cyclo[C(CH₂CH₃)(SiCl)CHCHCHCH](a) → cyclo[C(CH₂CH₃)(Si)CHCHCHCH](a) + Cl(a) step on a CoSi₂(111) slab with Si termination by rev-vdW-DF2 (remark: not checked against measurements) -> reaction energy with each species adsorbed separately 0.01 eV
4H-silicon carbide, Ga_C, 4H polytype, hexagonal (h) C site, charge -1, no free-carrier scattering, averaged over directions by HSE06 (partly with r2SCAN force constants) + T-matrix and Boltzmann transport (remark: the same calculation in r2SCAN missed its lab check on dopants that give free carriers; the defect's scattering is probably a little low) -> lattice thermal conductivity κL (300 K, 1e17 defects/cm³) 468 W/(m K), κL at 300 K with 1 × 10¹⁸ defects/cm³ 440 W/(m K), phonon contribution to the thermal conductivity at 300 K with 1 × 10¹⁹ defects per cm³ 340 W/(m K), κ_latt(300 K) at a defect concentration of 1×10²⁰ cm⁻³ 181 W/(m K)
BaPb (space group Cmcm, #63), r2SCAN structure, axes c < a < b by LAK + Boltzmann transport with a constant mean free path (remark: the same calculation in r2SCAN missed its lab check; a component's sign depends on the scattering that is assumed; so anisotropic that a polycrystal's value can lie far from the mean) -> low-field ordinary Hall constant at 295 K for a field applied along the a direction (positive if hole-like) -44.3 ×10⁻¹⁰ m³/C, ordinary RH at 295 K (H ∥ b, low-field limit, negative if electron-like) 10.7 ×10⁻¹⁰ m³/C, low-field ordinary RH (295 K, H ∥ c) -36.0 ×10⁻¹⁰ m³/C, orientationally averaged weak-field ordinary Hall coefficient at 295 K -23.2 ×10⁻¹⁰ m³/C
β-Si₃N₄(0001), surface coverage 6.0 NH₂ nm⁻² and 6.0 NH nm⁻², reaction N-SiH2(NEt2)* + H → N-SiH2* + HNEt2 (ligand's removal by a hydrogen atom; following N-H* + SiH2(NEt2)2 → N-SiH2(NEt2)* + HNEt2; the grafted Si is bonded to one NH of the surface), 1.50 nm² cell by HSE06-D3(BJ)//r2SCAN+rVV10 (remark: not checked against measurements; its electronic state is in doubt; the saddle covers only part of the step) -> activation energy of the reverse reaction starting from the adsorbed products 0.17 eV
CNC on Ni(111) by rev-vdW-DF2 -> minimum bond length from adsorbed-species carbon to surface nickel 1.85 Å, minimum bond length from adsorbed-species nitrogen to surface nickel 2.13 Å, C–N bond distance in the adsorbate 1.35 Å
I atom transfer from adsorbed TaI₂ to the Al-terminated Al₃Ta(110) surface, leaving TaI* by harmonic transition-state theory on r2SCAN+rVV10//rev-vdW-DF2 (remark: the same calculation in rev-vdW-DF2 missed its lab check on barriers) -> lg(k_fwd/s⁻¹) at 200 °C 4.3, lg(k_fwd/s⁻¹) at 300 °C 5.6, lg(k_fwd/s⁻¹) at 400 °C 6.6, log10 of the reverse rate coefficient in s⁻¹ per surface site at 300 °C, for unit coverages of the reacting species 10.7
Ta-site Ir in amorphous Ta₄N₅, mean over sites by r2SCAN (remark: a learned potential made the glass) -> Bader charge of Ir -0.09 e, Bader atomic volume of Ir 18.7 Å^3, μ(Ir) 0.0 μ_B, NN distance around Ir 2.04 Å
isolated Mo adatom on Rh(111) covered with 0.25 ML of Cl by PBEsol (remark: the same calculation in r2SCAN+rVV10 missed its lab check on metal adatoms; the added element's arrangement is assumed; one such structure, met by chance) -> ΔE_ads relative to the free atom, after incorporation into or rearrangement of the surface -6.371 eV
gas-phase dissociative ionization e⁻ + InBr3(OMe2) → InBr3 + Me2O⁺ + 2 e⁻ by B2GP-PLYP-D3(BJ)//ωB97X-D3(BJ) (remark: not checked against measurements) -> thermochemical threshold at 0 K 10.83 eV
amorphous oxide with a metal composition of In:Ga:Zn = 3:1:1, Zn atom (bonded to 4 O at 1.91 to 2.11 Å), defect-free, quenched sample 4 by r2SCAN (remark: such values missed their lab check; a learned potential made the glass; the sign means little, as η is near 1) -> C_Q(⁶⁷Zn) 17.4 MHz, EFG asymmetry parameter η 0.98
elementary step Ta(NH)F₃* → Ta(HF)NF₂* on the N termination of ε-TaN(101̄1) by harmonic transition-state theory on RPBE//rev-vdW-DF2 (remark: a lower path, on which other bonds change too, may exist; the barrier may be too low, as DFT didn't follow the whole path; a much lower path may exist) -> lg(k_fwd/s⁻¹) at 200 °C -11.1, lg(k_fwd/s⁻¹) at 300 °C -6.8, lg(k_fwd/s⁻¹) at 400 °C -3.7, log10 of the reverse rate constant in s⁻¹ at 300 °C 7.7
the gas-phase dissociation Nb(O)Me3 → Nb(O)Me2 + CH3 by r2SCAN-D4//ωB97X-D3(BJ) (remark: not checked against measurements) -> bond strength (BDE, 0 K) 2.95 eV
amorphous indium gallium oxide with an atomic In:Ga ratio of 3:1, O atom (of a hydroxyl; neighbours In at 2.08 Å (which has 6 O), In at 2.17 Å (6 O), In at 2.18 Å (6 O); H at 1.058 Å; 1.06 Å from the defect) at interstitial H (charge -1; as a hydroxyl; nearest metals Ga at 2.5 Å, Ga at 2.5 Å, In at 2.5 Å, In at 2.6 Å and In at 2.7 Å) by r2SCAN ΔSCF (remark: a learned potential made the glass; metals trap two of the electrons, and in HSE06 such forms are almost never as stable as charge +1; without the cell's charged background, about 0.2 eV higher per unit of positive charge) -> O 1s core-level shift (CLS) from the mean O binding energy in the pristine film 0.76 eV
AgCl(100), reaction Ag* + Cl* + SMe2(g) → Ag vacancy + AgCl(SMe2)(g) at a top Ag atom (originally bonded to 4 Cl), 1.81 nm² cell by r2SCAN+rVV10 (remark: not checked against measurements; the whole slab distorted, so it may not be the real surface) -> overall energy of reaction per atom etched 1.50 eV
cadmium sulfide (CdS) (space group P6₃mc, #186), intrinsic I1 fault on the (0001) plane by r2SCAN (remark: not checked against measurements) -> fault energy per unit area 6.0 mJ/m², unrelaxed fault energy 6.1 mJ/m²
cyclo[CH₂CH₂CH₂CH₂CH₂]* + * → cyclo[CH₂CH₂CH₂CH₂CH]* + H* on RhAl(110) (Al/Rh-terminated) by optB88-vdW//rev-vdW-DF2 (remark: not checked against measurements) -> reaction energy with each species adsorbed separately 0.50 eV
polar orthorhombic (Pca21) Hf₀.₅Zr₀.₅O₂ with Ga on 12.5% of the cation sites and Nb on 12.5% of the cation sites, stress-free, one quasi-random Hf12Zr12Ga4Nb4O64 cell by r2SCAN+rVV10 (remark: not checked against measurements) -> direction-averaged optical permittivity 5.02
dissociation of an isolated CaI₂ molecule into CaI and I⁻ upon capture of a free electron by B2GP-PLYP-D3(BJ)//ωB97X-D3(BJ) (remark: not checked against measurements) -> thermochemical threshold at 0 K 0.64 eV
aqueous cleavage of the P-O bond of PO(OH)2-OSi(OH)3 (a cluster model of phosphosilicate glass) by HF with H3O⁺, 3 further explicit waters, etchant at 1 mol/L, its parts already together, an alternative to the lowest path found, associative path by ωB97M-V/SMD//B3LYP-D4 (remark: this method missed its lab check) -> Gibbs free energy of activation ΔG‡ at 25 °C for the greatest climb from the reactants or any previously reached minimum 98.8 kJ/mol
splitting of a free TiCl(OH)₃ molecule into neutral Ti(OH)₃ and Cl fragments by r2SCAN-D4//ωB97X-D3(BJ) (remark: not checked against measurements) -> bond strength (BDE, 0 K) 4.50 eV
gas-phase reaction TaF5 + NH3 → TaF4(NH2) + HF by transition-state theory on ωB97M(2)//PBE0-D3(BJ) (remark: not checked against measurements; the saddle lies below the separated products; the barrier from the reactants' complex may be much higher) -> lg(k′/s⁻¹) at 200 °C and 100 Pa coreactant partial pressure, pseudo-first-order -2.0, lg(k′/s⁻¹) at 300 °C and 100 Pa coreactant partial pressure, pseudo-first-order -1.1, lg(k′/s⁻¹) at 400 °C and 100 Pa coreactant partial pressure, pseudo-first-order -0.5
gaseous Sb(OH)3, name: trihydroxoantimony by r2SCAN-D4//ωB97X-D3(BJ) (remark: not checked against measurements) -> first vertical ionization energy 10.09 eV, adiabatic IE 9.53 eV, adiabatic electron affinity 0.27 eV, vertical detachment energy of the anion 1.82 eV
the aqueous equilibrium [NiF3(H2O)3]⁻ + F⁻ ⇌ [NiF4(H2O)2]²⁻ + H2O by LC-ωPBE-D3(BJ)/SMD//B3LYP-D4 with no outer waters (remark: the same calculation in ωB97M-V/SMD missed its lab check; the method's mean absolute error on like measurements is 8.8 log units; a species may have a lower form) -> lg K for complex formation at 25 °C 5.5
aqueous-phase Ge–H bond breaking by the HF₂⁻ ion in Ge(GeH₃)₂(OH)-H (a molecular model of germanium), 3 further explicit waters, etchant at 1 mol/L, associative path by ωB97M-V/C-PCM//B3LYP-D4 (remark: this method missed its lab check; ωB97M-V's barriers for Ge and SiGe are far above those from measured etch rates) -> Gibbs free energy of activation ΔG‡ at 25 °C for the greatest climb from the reactants or any previously reached minimum 120.0 kJ/mol, base-10 logarithm of the per-bond Eyring rate in s⁻¹ at 25 °C and an etchant concentration of 1 mol L⁻¹ -8.2
Hf at the symmetric [12̄10] tilt grain boundary with (101̄1) boundary plane in hcp Ru, one solute atom per 0.66 nm² by r2SCAN (remark: not checked against measurements) -> segregation energy to the free surface, referenced to a substitutional solute in bulk Ru, most favourable site on either fracture surface (negative favours segregation) -1.17 eV
titanium (Ti) (space group P6₃/mmc, #194), Mo in solid solution by optB86b-vdW on r2SCAN geometries (remark: the same calculation in r2SCAN missed its lab check on differences between solutes; this route is in doubt) -> activation energy for vacancy-mediated diffusion at equilibrium, referenced to the most stable site 2.40 eV
bare Pt(111), reaction MoO2Cl2 → MoO2Cl* + Cl* at a full inhibitor layer of bis(dimethylamino)dimethylsilane (bound by SiMe2(NMe2)2 → SiC6H17N2* + ½ H2; 1.2 per nm²), 1.67 nm² cell, gas at 10 Pa by transition-state theory on rev-vdW-DF2//r2SCAN+rVV10 (remark: not checked against measurements; from a constrained structure, not a true saddle; with estimated vibrations) -> log10(k_−1/s⁻¹) for the reverse step at 400 °C 11.6, log10(forward TOF / s⁻¹) at 400 °C, without the back reaction 4.2
gaseous Ge(vinyl)4, name: tetravinylgermane by ωB97X-D3(BJ) -> Hirshfeld charge on Ge 0.41 e, Hirshfeld charge on each vinyl ligand -0.10 e
amorphous oxide with a metal composition of In:Ga:Zn = 4:1:1, O atom (bonded to 4 In; 3.41 Å from the defect) at interstitial H (charge +1; as a hydroxyl; nearest metals In at 2.3 Å, In at 2.6 Å, Zn at 2.6 Å, In at 2.6 Å and In at 2.8 Å) by LAK on r2SCAN geometries (remark: such values missed their lab check; a learned potential made the glass) -> NQCC C_Q for ¹⁷O 2.03 MHz
Si-H scission by H2O (aq., SiH(GeH₃)₂-H cluster for SiGe), 3 further explicit waters, in pure water, direct path with no adduct by DLPNO-CCSD(T)/CBS//B3LYP-D4 plus ωB97M-V/SMD solvation (remark: this method missed its lab check) -> Gibbs free energy of the reactant complex relative to the separated reactants at 25 °C 22.9 kJ/mol, ΔG‡ vs. separated reactants (Si–O formation, Si–H cleavage, 4 H transfers, 25 °C) 148.3 kJ/mol, free energy of the product complex with respect to the isolated reactants at 25 °C -27.6 kJ/mol
cyclo[CH₂CH₂CH₂CHCH] on Si-terminated IrSi(011) (axes b < a < c) by optB88-vdW//rev-vdW-DF2 (remark: the same calculation in rev-vdW-DF2 missed its lab check) -> adsorption energy E_ads (negative = bound) -1.25 eV, formation energy ΔEf with respect to gaseous CH₄ and H₂ 3.55 eV
otherwise clean (2×1)-Si(001) with a lone As atom right below the active site, reaction H* + H* → H2(g) (recombinative desorption) at neighbouring atoms of two dimers in one row (Si-H and Si-H), 2.36 nm² cell by r2SCAN+rVV10 (remark: a bare dimer is flat rather than buckled in some state; its electronic state is in doubt) -> ΔE_ZPE of activation -0.09 eV